DFT results

With HSE06-D3(BJ)//r2SCAN+rVV10, we obtain for the reaction Ru(tmm)(CO)3 → Ru(tmm)(CO)2* + CO (Ru(tmm)(CO)3 = tricarbonyl(trimethylenemethane)ruthenium) at a full inhibitor layer of 1,3-diisopropylimidazol-2-ylidene (bound by IiPr + H* → C9H17N2*; 0.7 per nm²) on amorphous SiO2 film surface with an areal OH density of 4.1/nm² (1.45 nm² supercell) (remark: not checked against measurements; an unconfirmed saddle; one patch of a glass that a learned potential made; the slab has a lower form) a ΔE_TS (vs. separated reactants) of 1.13 eV, an energy barrier with respect to the adsorbed state of 1.83 eV and a ΔE_TS, inhibited minus uninhibited surface, each at its best site of 0.19 eV.